- Mn2ZnGa2 [C2/m]: DFT (r2SCAN) average QTAIM atomic volume of Mn 13.5 Å³, average QTAIM atomic volume of Zn 16.3 Å³, average QTAIM atomic volume of Ga 17.4 Å³